Simulation summary

* the reaction Ti(CH3CH(CH3)O)3(NH)* → Ti(CH3CH(CH3)O)3* + NH* on N/Ti-terminated TiN(100): r2SCAN+rVV10//rev-vdW-DF2 (remark: this method puts whole depositions too far uphill) reaction energy (each species adsorbed separately) 2.10 eV
* 4H-silicon carbide (space group P63mc), carbon divacancy, 4H polytype, charge -1, spin 1/2, on the quasi-cubic site of C and the quasi-cubic site of C, about C1 symmetry, nucleus: C with 4 Si at 1.88 Å, 1.88 Å from the atom with the most spin: DD-PBE0 on HSE06 geometries isotropic ¹³C hyperfine coupling a 17.8 MHz, axial ¹³C hyperfine coupling b (A∥ = a + 2b) 3.02 MHz, net spin on the atom (in its Voronoi cell) 0.033 electrons
* V- and N-doped o-Hf0.5Zr0.5O2 (Pca2₁), V on 12.5% of cation sites and N on 6.25% of anion sites, stress-free, one quasi-random Hf14Zr14V4O60N4 cell, uniform polarization reversal with oxygen crossing the cation planes, through Pbcm: r2SCAN+rVV10 (remark: this method missed its lab check; real films switch at far lower fields) intrinsic coercive field from the path's steepest slope (forward) 24.2 MV/cm, intrinsic coercive field from the path's steepest slope (backward) 11.3 MV/cm
* isolated neutral F–S diatomic system, lowest electronic state found, positive if the S end is positive: scalar-relativistic r2SCAN dipole moment (0.1 Å apart) 3.62 D, dipole moment (0.125 Å apart) 3.14 D, dipole moment (0.15 Å apart) 2.65 D, dipole moment (0.2 Å apart) 1.93 D, dipole moment (0.25 Å apart) 1.56 D, dipole moment (0.3 Å apart) 1.42 D
* aqueous cleavage of the Si-N bond of Si(NH2)3-NH2 (a cluster model of silicon nitride) by acetic acid, 3 further explicit waters, etchant at 1 mol/L, an alternative to the lowest path found, associative path: ωB97M-V/SMD//B3LYP-D4 (remark: this method missed its lab check; ωB97M-V's Si-N barriers are far below those from measured etch rates) Gibbs energy barrier at 25 °C (largest rise from the reactants or any minimum reached first) 26.0 kJ/mol
* reaction N2H4* + Br* → NH2NH* + HBr* on the Mo(321) surface: rev-vdW-DF2 (remark: a lower path, on which other bonds change too, may exist) N-H distance in the transition state (breaking bond) 2.51 Å, H-Br distance in the transition state (forming bond) 1.51 Å, magnitude of the transition state's imaginary frequency (rigid slab) 128 cm-1, net Bader charge on the adsorbate in the transition state -0.57 e, zero-point correction to the forward barrier -0.19 eV
* β-Si3N4(0001) with 6.0 NH2 and 6.0 NH per nm², band of the N-H stretch of weakly hydrogen-bonded NH bonded to two Si (2 modes per cell) at the reacting site before the step N-H* + MoCl5 → N-MoCl4* + HCl, 1.5 nm² cell: r2SCAN+rVV10 (remark: not checked against measurements) infrared intensity (per cell, field normal to the surface) 22 km/mol
* vacuum-separated Hf0.5Zr0.5O2 (100) slab containing 6 cation planes and constructed from the antipolar orthorhombic structure (space group Pbca), indexed on a 10.0 × 5.2 × 5.1 Å cell, Hf and Zr in alternate planes, bare: one-shot HSE06 on r2SCAN+rVV10 orbitals and geometries (remark: not checked against measurements; the k-mesh can miss a band edge) electron affinity (from the bulk band edge, mean of both faces) 2.89 eV
* gas-phase reaction Si(NMe2)3(OtBu) → Si(NMe2)3(OH) + Me2C=CH2: transition-state theory on PBE0-D3(BJ) (remark: not checked against measurements) log10 of the high-pressure rate constant in s⁻¹ (200 °C) -11.6, log10 of the high-pressure rate constant in s⁻¹ (300 °C) -7.1, log10 of the high-pressure rate constant in s⁻¹ (400 °C) -3.9
* iPrOH adsorbed on a free monolayer of h-BN, coverage 0.74 per nm², intact: r2SCAN+rVV10 shortest nonbonded distance from adsorbate O to surface B 2.88 Å
* HfO2/SiO2 on Si(001) (model 2), O atom (bonded to 3 Hf at 2.07 to 2.09 Å; 4.5 Å into the amorphous HfO2 from the SiO2/HfO2 interface nearest the channel's lower face) in a stack: HSE06 ΔSCF (remark: atoms' shifts narrowly missed their lab check; one small model of the interface; includes this model's interface dipole) core-level O 1s binding-energy shift (relative to the mean line inside the amorphous SiO2 on the channel's upper face) -1.79 eV
* Ruddlesden–Popper (RP) compound Sr4Ti3O10, (001) film clamped to the lattice of SrVO3, space group Cmce, the ideal Ruddlesden-Popper cell's axes a ≤ b: r2SCAN+rVV10 (remark: this method missed its lab check; r2SCAN+rVV10 missed a lab check of how strain shifts anatase's soft mode) soft-mode frequency along a 160 cm-1, soft-mode frequency along b 160 cm-1, soft-mode frequency along c 194 cm-1, soft-mode share of the ionic permittivity along a 0.24, soft-mode share of the ionic permittivity along b 0.24, soft-mode share of the ionic permittivity along c 0.41
* propane adsorbed on bare Cu(111), coverage 1.14 per nm², intact: r2SCAN+rVV10 net Bader charge on the adsorbate -0.04 e, work function change on adsorption -0.41 eV
* CHCHCCHCH* → CHCHCCH* + CH* on Co/Si-terminated CoSi2(110): RPBE//rev-vdW-DF2 (remark: not checked against measurements) reaction energy (each species adsorbed separately) 0.75 eV
* amorphous indium gallium oxide with an atomic In:Ga ratio of 1:5, O atom (bonded to 3 Ga; 3.37 Å from the defect) at interstitial H (charge +1; as a hydroxyl; nearest metals Ga at 2.3 Å, Ga at 2.6 Å, Ga at 2.6 Å, Ga at 2.7 Å and Ga at 2.9 Å): HSE06 on r2SCAN geometries (remark: such values missed their lab check; a learned potential made the glass) quadrupole coupling C_Q of ¹⁷O 4.03 MHz
* MoCl5 on Si0.5Ge0.5(100)-(2×1):Cl, one Cl on every dimer atom, coverage 0.82 per nm², intact: r2SCAN+rVV10 (remark: not checked against measurements; one random arrangement of the alloy) adsorption energy (negative if bound) -0.41 eV
* polar orthorhombic (Pca21) ZrO2 with Lu on 6.25% of the cation sites and compensating vacancies on 1.56% of the O sites, stress-free, one quasi-random Zr30Lu2O63 cell: LDA (remark: not checked against measurements) lattice constant a 5.215 Å, lattice constant b 5.026 Å, lattice constant c 5.054 Å
* surface reaction cyclo[C(CH2CH2)CH(O)CHCHCHCH](ads) → cyclo[C(CHCH2)CH(O)CHCHCHCH](ads) + H(ads) on Ru(10-15): rev-vdW-DF2 (remark: not checked against measurements) reaction energy (each species adsorbed separately) -0.61 eV
* interstitial H near the interface of amorphous Al2O3 on amorphous InGaZnO4, 0.5 Å into the amorphous InGaZnO4 from interface 1, bonded to 1 O at charge +1, bonded to 1 Ga + 1 Zn at charge -1: HSE06 (remark: one site in one model) net spin moment (charge state +1) 0.00 μB, length of the H atom's shortest bond, to O (charge state +1) 0.988 Å, intrinsic atomic orbital (IAO) charge of the H atom (charge state +1) 0.39 e
* α-alumina (space group R-3c), Zr-for-Al substitution, charge +1, no free-carrier scattering, 1e20 defects/cm³: PBEsol (partly with r2SCAN force constants) + T-matrix and Boltzmann transport (remark: the same calculation in r2SCAN missed its lab check on dopants that give free carriers; the defect's scattering is probably a little low) mean phonon-defect scattering rate (2 THz) 1.4 ns⁻¹, mean phonon-defect scattering rate (3 THz) 17 ns⁻¹, mean phonon-defect scattering rate (4 THz) 300 ns⁻¹, mean phonon-defect scattering rate (6 THz) 110 ns⁻¹, mean phonon-defect scattering rate (8 THz) 110 ns⁻¹, mean phonon-defect scattering rate (12 THz) 130 ns⁻¹
* 4-layer stack of H-MoTe2 in AbA BcB CbC BaB stacking, sites lettered from the bottom, anions in capitals: LDA (remark: not checked against measurements) lattice constant (fixed at the lone layer's) 3.465 Å, electrostatic potential step (vacuum above minus below) -138.9 mV, out-of-plane 2D polarization (positive upward) -1.230 pC/m
* 2nd intermediate of Si-O scission in SiO2 wet etching (etchant H3PO4, water solvent, cluster model SiF3-OSi(OH)2F), 3 further explicit waters, etchant at 1 mol/L, associative path; at this point: adduct: ωB97M-V/SMD//B3LYP-D4 Si-O Wiberg bond order (bond to the leaving group) 0.57, intrinsic atomic orbital charge on the central Si 1.96 e, intrinsic atomic orbital charge on the leaving O -1.04 e
* bond scission in Mo(OH)Cl* to give MoCl* and OH* on a β-Mo2N(001) slab terminated by Mo and N atoms: rev-vdW-DF2 (remark: this method puts whole depositions too far uphill) reaction energy (each species adsorbed separately) 0.74 eV
* α-cristobalite SiO2(101) with 4.9 single silanols per nm², band of the O-H stretch of weakly hydrogen-bonded OH bonded to Si (2 modes per cell) at the reacting site before the step O-H* + HfCp(NMe2)3 → O-Hf(C5H5)(NMe2)2* + HNMe2, 1.6 nm² cell: PBEsol (remark: such values missed their lab check in r2SCAN+rVV10) harmonic wavenumber (intensity-weighted mean) 3492 cm-1